{"compound": "amorphous SiO₂ surface with an OH density of 4.1 nm⁻²", "system": "tetrakis(dimethylamido)hafnium adsorbed on a full inhibitor layer of tris(dimethylamino)(methyl)silane (bound by SiMe(NMe2)3 + H* → SiC5H15N2* + C2H7N; 1.4 per nm²), less one molecule per cell,, in-plane cell area 1.45 nm²", "method": "r2SCAN+rVV10", "remark": "not checked against measurements; one patch of a glass that a learned potential made; the slab has a lower form", "molecular adsorption energy (negative if bound) [eV]": -1.25}
{"compound": "amorphous Al2O3 with 7.2 OH per nm²", "system": "trimethylgallium adsorbed, 1.11 nm² cell", "method": "transition-state theory on r2SCAN+rVV10", "remark": "not checked against measurements; includes a surface proton's move; one patch of a glass that a learned potential made; the slab has a lower form", "Arrhenius activation energy of molecular desorption (250 °C) [eV]": 1.22, "log10 of the prefactor of molecular desorption in s⁻¹ (250 °C)": 18.4, "log10 of the rate constant of molecular desorption in s⁻¹ (150 °C)": 3.8, "log10 of the rate constant of molecular desorption in s⁻¹ (250 °C)": 6.6, "log10 of the rate constant of molecular desorption in s⁻¹ (350 °C)": 8.5, "log10 of the rate constant of molecular desorption in s⁻¹ (450 °C)": 9.8}
{"compound": "ruthenium (0001) bearing a complete H adlayer in the fcc positions", "system": "surface Ru atom (bonded to 2 H and 9 Ru, and to Br of the adsorbate; level with the adsorbate-free surface's top heavy atom; one of 3 alike) beside reacted Br2 (split into 2 × Br (on Ru)), coverage 0.99 × 10¹⁴ cm⁻²", "method": "r2SCAN ΔSCF on r2SCAN+rVV10 geometries", "remark": "other products may be lower", "core-level Ru 3d5/2 binding energy (from the Fermi level, calibrated to one measured line) [eV]": 279.85, "core-level Ru 3d5/2 binding-energy shift (relative to the substrate's own line) [eV]": -0.14, "initial-state part of the Ru 3d5/2 shift (relative to the substrate's own line) [eV]": -0.10, "final-state (screening) part of the Ru 3d5/2 shift (relative to the substrate's own line) [eV]": -0.04}
{"compound": "glassy In₂O₃", "system": "O atom (neighbours In at 2.23 Å (which has 6 O), In at 2.24 Å (6 O), In at 2.25 Å (6 O)), defect-free, melt-quenched sample 4, broadened by 1 eV, energy scale aligned to the experimental peak of ZnO", "method": "LAK with a full core hole on r2SCAN geometries", "remark": "not checked against measurements; a learned potential made the glass", "peak cross-section of the O K-edge absorption (1st of 4 peaks) [Mb]": 1.16, "peak cross-section of the O K-edge absorption (2nd of 4 peaks) [Mb]": 0.73, "peak cross-section of the O K-edge absorption (3rd of 4 peaks) [Mb]": 0.74, "peak cross-section of the O K-edge absorption (4th of 4 peaks) [Mb]": 0.36}
{"compound": "w-AlN", "system": "substitutional silicon impurity at the nitrogen site (Si_N), total magnetic moment 3 μB for q = +2 and 2 μB for q = +1", "method": "DFT-HSE06", "remark": "the spin is unsure; such values missed their lab check", "relaxation energy (charge +2, from the geometry of charge +1) [eV]": 0.71, "Huang Rhys factor (charge +2, from the geometry of charge +1)": 13, "effective phonon energy (charge +2, along the +2/+1 configuration coordinate) [meV]": 45, "relaxation energy (charge +1, from the geometry of charge +2) [eV]": 0.75, "Huang Rhys factor (charge +1, from the geometry of charge +2)": 14, "effective phonon energy (charge +1, along the +2/+1 configuration coordinate) [meV]": 46}
{"compound": "S substituting for Co at the coincidence interface of B20 CoSi(001) with Ta-terminated WC-type TaN(0001)", "system": "A = 1.54 nm² per solute, coincidence lattice of 8:21 surface meshes, azimuthal rotation 0°, TaN strained by -0.5% and -1.5%", "method": "DFT-PBEsol", "remark": "the same calculation in r2SCAN missed its lab check; an idealized interface, with no sites tried inside the TaN; the interface was relaxed in a higher electronic state; a lower, rearranged form on a fracture surface isn't counted; the conductor would break within itself first", "Rice-Wang change in the work of separation per solute atom (negative if embrittling) (solute on the CoSi fracture surface) [eV]": -1.85}
{"compound": "gaseous NF2Cl", "system": "name: chlorodifluoroamine", "method": "PBE0-D3(BJ)//ωB97X-D3(BJ)", "remark": "not checked against measurements", "adiabatic ionization energy [eV]": 10.98, "adiabatic electron affinity (the anion is in loosely held pieces) [eV]": 2.33, "anion vertical detachment energy (the anion is in loosely held pieces) [eV]": 3.65}
{"compound": "Al₃Ta", "space_group": "I4/mmm", "system": "vacancy-mediated Ta self-diffusion jump, 3.84 Å hop along (0, -1, 0) in fractional coordinates, D0_22 phase", "method": "LAK + a wind-force scattering model", "remark": "the same calculation in r2SCAN missed its lab check; the scattering model may not suit this case; may be far off, as the crystal has few carriers; another atom leaves its site on the way; its sign is often wrong in transition metals", "electron-wind coefficient K, the wind's effective charge times the resistivity (negative if pushed along the electron flow) (current along the jump) [μΩ cm]": -572}
{"compound": "TiF₄/hydroxylated anatase TiO₂(001), terminal OH density 4.7 nm⁻²", "system": "molecular adsorbate, areal density 0.78 nm⁻²", "method": "r2SCAN+rVV10", "remark": "partly dissociated, with a bond stretched by over 18%; the real surface's reconstruction is left out", "deformation energy of the surface [eV]": 2.98, "deformation energy of the adsorbate [eV]": 3.54, "interaction energy of the deformed adsorbate and surface [eV]": -8.12, "nonlocal dispersion term of the adsorption energy [eV]": -0.38, "zero-point energy change on adsorption [eV]": 0.04, "highest harmonic wavenumber of the adsorbate [cm-1]": 755}
{"compound": "pseudomorphic Mo film on Al(111)", "method": "r2SCAN+rVV10", "lower principal misfit strain (positive if stretched) (against its own bcc (110)) [%]": -10.3, "higher principal misfit strain (positive if stretched) (against its own bcc (110)) [%]": 9.9, "biaxial misfit strain (positive if stretched) (against fcc (111) at the same volume per atom) [%]": 0.7}
{"compound": "the reaction CH2CCHCCH2* → CH2CCHCCH* + H* on Mo(111)", "method": "optB88-vdW//rev-vdW-DF2", "remark": "not checked against measurements", "reaction energy (each species adsorbed separately) [eV]": -0.21}
{"compound": "Ge(100) slab with HCl uptake of 1.6 molecules per square nanometre, built from the bare p(2×2) surface with buckled dimers", "system": "1.28 nm² slab cell", "method": "r2SCAN+rVV10", "number of broken back bonds in the cell": 0.0}
{"compound": "polar orthorhombic (Pca21) HfO2 with In on 12.5% of the cation sites and Nb on 12.5% of the cation sites", "system": "stress-free, one quasi-random Hf24In4Nb4O64 cell", "method": "r2SCAN+rVV10", "effective coordination number of O": 3.3, "mean bond length of O [Å]": 2.119}
{"compound": "wurtzite GaN alloyed with Sc at 41.7% of the cation sites", "system": "(0001) film, -2% biaxial strain, one Ga₂₈Sc₂₀N₄₈ SQS", "method": "r2SCAN+rVV10", "density [g/cm³]": 4.974, "effective polar phonon frequency (perpendicular to c) [cm-1]": 554, "effective polar phonon frequency (along c) [cm-1]": 495}
{"compound": "Cu2O(100) with 5.6 bridging OH per nm² (a model of copper's native oxide)", "system": "reaction O-[C6H11]* + Hf(NMe2)4 → O-Hf(NMe2)3* + [C6H11]NMe2 (Hf(NMe2)4 = tetrakis(dimethylamido)hafnium) at a full inhibitor layer of 3-hexyne (bound by hexyne + H* → C6H11*; 2.8 per nm²), 1.43 nm² cell", "method": "optB88-vdW//r2SCAN+rVV10", "remark": "not checked against measurements; a higher saddle may lie on the way; from a constrained structure, not a true saddle", "transition-state energy (relative to the separated reactants) [eV]": 2.67, "activation barrier (from the adsorbed state) [eV]": 3.45}
{"compound": "(110) surface of niobium carrying 0.8 Br per nm² on the terrace", "system": "etch step *NbBr3 + *Br → NbBr4(g) (the Nb is an adatom, and takes Br from the terrace), 1.23 nm² slab cell", "method": "rev-vdW-DF2//r2SCAN+rVV10", "remark": "not checked against measurements; the open-shell product is less sure; the saddle may be that of another motion", "overall barrier (largest rise from any state to a later one, desorption included) [eV]": 6.28}